First-principles data

Calculations on Ge substituting for O (site 1 of 3) in Ta2O5 (Pmmn) (10% Ge) with r2SCAN yield a lattice parameter a of 3.772 Å, a lattice constant b of 14.68 Å, a cell length c of 3.852 Å, an average of the 2 shortest interatomic distances from the doping site of 2.635 Å and a ΔV/V (per-atom volumes) of 10.30 %. With r2SCAN, we obtain for sulfur incorporated on the phosphorus sublattice (site 1 of 5) in ordered Ga0.75Al0.25P0.625Sb0.375 (R3m) (dopant: S, 20%) a lattice parameter a of 4.104 Å, a cell length c of 78.30 Å, an average of the 4 shortest interatomic distances from the doping site of 2.412 Å and a ΔV/V (per-atom volumes) of 1.407 %.